Computed values

- crystal of GaAs grown at anion share 0.45 and a temperature of 875 °C, with zinc doping of 10^17 per cm³: HSE (33% exact exchange) defect energies in mass action (remark: an upper limit) compensating charge density (log10 of the value in cm⁻³) 12
- CdSSeZn (R3m, #160): r²SCAN+rVV10 volumetric mass density 5.06 g/cc, decomposition energy (negative if stable) 38 meV atom⁻¹, cohesive energy per atom 3.01 eV/atom
- chalcopyrite LiInTe2 (I-42d): an optimally tuned hybrid (PBE-based) tuned fraction of short-range exact exchange 35.4 %, Wannier spread Ω of the orbital used for tuning 2.87 Å²
- Ba$_2$SSe$_2$ (I4$_1$md, #109): r²SCAN+rVV10 heat of formation -1.94 eV/atom
- Cu$_4$NaSb$_2$ (R$\bar{3}$m, #166), (0001) face: r2SCAN meta-GGA E$_{vac}$ − E$_F$ 2.00 eV
- BeBiSc$_3$ (Pm$\bar{3}$m, #221): r²SCAN+rVV10 volumetric mass density 5.28 g/cc, decomposition energy (negative if stable) 216 meV atom⁻¹, cohesive energy per atom 4.06 eV/atom, density of states at the Fermi level 0.43 per eV per atom
- BaCu$_4$Sc (P6/mmm, #191): r2SCAN meta-GGA volumetric mass density 6.04 g/cc, decomposition energy (negative if stable) 40 meV atom⁻¹, cohesive energy per atom 3.71 eV/atom, density of states at the Fermi level 0.61 per eV per atom
- SiO2: α-quartz with 2 O removed, structure 369bde: PBEsol energy relative to the initial configuration -0.13 eV
- α-lead tetrafluorostannate (P4/nmm, #129): r2SCAN meta-GGA total magnetic moment per atom 0.00 Bohr magnetons per atom
- Ca$_2$Ni$_2$Sm (C2/m, #12): r2SCAN meta-GGA heat of formation -0.16 eV/atom
- Cu$_2$ZnZr (Fm$\bar{3}$m, #225), (110) face: r²SCAN+rVV10 γ$_{surf}$ 2.07 J/m2
- AlLu$_2$Ru$_2$ (Immm, #71): r2SCAN meta-GGA heat of formation -0.55 eV/atom
- BaN$_2$Ti (P4/nmm, #129): DFT (PBEsol) average surface energy γ$_{avg}$ of the Wulff particle 0.74 J/m2, fractional area of the dominant set of symmetry-equivalent faces on the Wulff polyhedron 57 %, degree of flatness of the equilibrium particle shape 2.58, elongation of the equilibrium crystal shape 1, equilibrium morphology sphericity 0.77, formation energy at a particle size of 5 nm -1.301 eV/atom
- ThPd3 (P63/mmc), (0001) surface: RPBE RPBE ΔE$_{ads}$(*C) 3.77 eV, RPBE E$_{ad}$(CH$_3$) 1.14 eV, RPBE-calculated ΔE$_{ads}$(C) − ΔE$_{ads}$(CH$_3$) 2.63 eV
- LaRhAs (P63/mmc): r2SCAN meta-GGA heat of formation -1.26 eV/atom
- HfP$_2$S$_6$ (R3, #146): vdW-DF3-opt2 heat of formation -0.68 eV/atom
- CaHf$_2$Pt$_2$ (I4/mmm, #139), (001) face, different surface termination: r2SCAN meta-GGA γ$_{surf}$ 1.39 J/m2
- Hf$_3$P$_2$ (Pnma, #62), (001) face: r2SCAN meta-GGA E$_{vac}$ − E$_F$ 3.71 eV
- CrVO4-type InPO4 (Cmcm): r²SCAN, with faces that a learned potential relaxed and DFT didn't energy of formation of a 5 nm nanocrystal based on surface slabs optimised with an ML potential instead of DFT -2.163 eV/atom
- europium iridium iodide Eu2Ir2I (P-6m2, #187): r2SCAN meta-GGA (remark: the magnetic order is undecided) site magnetic moment (max.) 6.79 Bohr magnetons, magnetisation μ$_{0M}$ 1.06 T, absolute spin polarisation at the Fermi level 86 %
- Ba$_5$Cd$_4$O$_{15}$Zn$_6$ (Immm, #71): r2SCAN meta-GGA atomic volume 14.4 Å3/atom
- Cs$_8$O$_9$Sb$_2$ (C2/m, #12): r2SCAN meta-GGA atomic volume 27.2 Å3/atom
- GeOs$_3$Sc$_3$Si$_2$ (P$\bar{6}$2m, #189): r2SCAN meta-GGA atomic volume 15.7 Å3/atom
- NbO2Br (P21/m), (001) surface: r²SCAN+rVV10 semi-local DFT ionization potential (IP) 7.40 eV, electron affinity at the semilocal level 5.44 eV